Computed values

[PBE0-D3(BJ)//ωB97X-D3(BJ)] vapor-phase ZrCl4(C2H4) splitting into neutral ZrCl4 and C2H4 fragments (remark: not checked against measurements): bond dissociation energy at 0 K = 0.22 eV
[RPBE on rescaled r²SCAN geometries] cubic Al (Fm-3m), pair of substitutional copper atoms on the Al sublattice, separated by 4.86 Å, their lattice sites by 4.88 Å, 2 host atoms adjacent to both, 108-site supercell (remark: the same calculation in r2SCAN missed its lab check on indium's pairs in Cu and Ag; takes r2SCAN's k-mesh correction, which is too large for this functional; may not be converged with the k-mesh): binding energy (positive if they attract) = 0.022 eV
[HSE06] threefold-coordinated Si atom with one dangling bond and three Si neighbours, near the interface between HfO2 and Si(001), depth 0.6 Å in the Si, upper (001) face against HfO2, interface 1 (remark: one site in one model; a nearby site is lower; a lower state of another sort isn't counted; this method failed its lab check): vertical level above valence band of Si (charge +1 to 0) = 0.34 eV, relaxation energy after the vertical transition (charge +1 to 0) = 0.29 eV, mass-weighted displacement ΔQ between the charge states (+1/0) = 3.0 amu^½ Å
[PBEsol on r²SCAN+rVV10 geometries] perovskite SrTiO3 with 1 La for Sr and 1 Al for Ti in 4 formula units, lowest arrangement found, (110) film at 0% biaxial strain, space group P1, pseudocubic axes a ≤ b (remark: not checked against measurements; for one orientation of the dopants; its symmetry isn't settled): mean Born effective charge of Sr along a = 2.59 e, mean Born effective charge of Sr along b = 2.53 e, mean Born effective charge of Sr along c = 2.65 e, mean Born effective charge of La along a = 4.11 e, mean Born effective charge of La along b = 4.39 e, mean Born effective charge of La along c = 4.31 e
[r²SCAN-D4//ωB97X-D3(BJ)] gaseous B(NH2), name: amidoboron (remark: not checked against measurements): adiabatic ionization energy = 8.63 eV
[PBE0-D3(BJ)//ωB97X-D3(BJ)] electron-induced dipolar dissociation of gaseous AlH(OSiH3) into AlH⁺ and SiH3O⁻ (remark: not checked against measurements): thermochemical threshold energy at 0 K = 9.35 eV
[r2SCAN] amorphous InGaZnO4 (cooled at 3 K/ps), O atom (bonded to 2 In and 2 Zn; 3.70 Å from the defect) at an O vacancy (charge +2; the missing O was bonded to 1 In, 1 Ga and 1 Zn; nearest metals Ga at 2.2 Å, In at 2.3 Å, Zn at 2.3 Å, Zn at 2.7 Å and Zn at 3.2 Å) (remark: such values missed their lab check; a learned potential made the glass): quadrupole coupling C_Q of ¹⁷O = 2.11 MHz, field-gradient asymmetry η = 0.85
[scalar-relativistic r²SCAN] an isolated pair of neutral Sr and Hg atoms, lowest electronic state found, positive if the Hg end is positive: dipole moment (0.8 Å apart) = -5.68 D, dipole moment (0.9 Å apart) = -5.47 D, dipole moment (1 Å apart) = -5.73 D, dipole moment (1.1 Å apart) = -6.18 D, dipole moment (1.2 Å apart) = -6.71 D, dipole moment (1.3 Å apart) = -7.21 D
[B2GP-PLYP-D3(BJ)//ωB97X-D3(BJ)] electron-induced dipolar dissociation of gaseous GeClBr2 into Cl⁻ and GeBr2⁺ (remark: not checked against measurements): thermochemical threshold energy at 0 K = 8.08 eV
[rev-vdW-DF2] interstitial fluorine just below the iridium (111) surface, weakest-bound F at 5.2 atoms/nm² (3/cell), most stable site at 2.15–4.3 Å depth, others still adsorbed (remark: this method missed its lab check on pure metals; metastable, as a structure with a displaced host atom lies over 1 eV lower; reference state: metastable, as a structure with another adatom moved lies lower): energy relative to F on the surface = 6.51 eV
[r²SCAN ΔSCF] a-InGaZnO (In:Ga:Zn = 2:1:1), O atom (neighbours Ga at 1.84 Å (which has 3 O), In at 2.13 Å (6 O), In at 2.15 Å (6 O); 3.07 Å from the defect) at an O vacancy (charge 0; the missing O was bonded to 1 In, 1 Ga and 1 Zn; nearest metals Zn at 1.5 Å, Ga at 1.7 Å, In at 2.1 Å, Ga at 2.9 Å and Zn at 3.5 Å) (remark: not checked against measurements; a learned potential made the glass): core-level O 1s binding-energy shift (relative to its element's mean in the defect-free film) = -0.25 eV
[r²SCAN+rVV10] Co-doped monoclinic Hf0.5Zr0.5O2 (P21/c) with Co on 6.25% of cation sites and charge-compensating vacancies on 3.12% of O sites, stress-free, Hf15Zr15Co2O62 SQS supercell, one configuration: effective coordination number of Co = 5.5, mean bond length of Co = 2.111 Å, effective coordination number of Hf = 6.6, mean bond length of Hf = 2.121 Å, effective coordination number of Zr = 6.5, mean bond length of Zr = 2.131 Å
[PBE0-D3(BJ)//ωB97X-D3(BJ)] electron-induced dipolar dissociation of gaseous GeCl3(NCO) into GeCl3⁺ and NCO⁻ (remark: not checked against measurements): thermochemical threshold energy at 0 K = 8.92 eV
[PBE0-D3(BJ)//ωB97X-D3(BJ)] vapor-phase Ru(CO)2(N2) splitting into neutral Ru(CO)(N2) and CO fragments (remark: not checked against measurements): bond dissociation energy at 0 K = 1.80 eV
[HSE06 at r²SCAN's lattice] wurtzite ZnO (P6_3mc), Ag_Zn–H_i complex, charge 0, Cs symmetry, local vibrational mode: the 2nd highest of 4, a bend or wag of H across its bond to O: harmonic wavenumber = 737 cm-1
[ωB97M-V//PBE0-D3(BJ)] gas-phase reaction Zr(NMe2)4 + H2O → Zr(NMe2)3(OH) + HNMe2 (remark: not checked against measurements): reaction enthalpy at 298 K = -64.1 kJ/mol, Gibbs energy of reaction at 298 K and 1 bar = -78 kJ/mol, Gibbs energy of reaction at 500 K and 1 bar = -89 kJ/mol, Gibbs energy of reaction at 700 K and 1 bar = -100 kJ/mol